First-principles data

NaBi(CO3)2 (space group R-3, #148) was studied in r²SCAN, where its magnetic moment per atom equals 0.00 μ_B/atom.
NaB2AsO6 (space group Fdd2, #43) was studied in HSE06, on the structure from r²SCAN, where its high-frequency dielectric constant (HSE06) equals 2.71.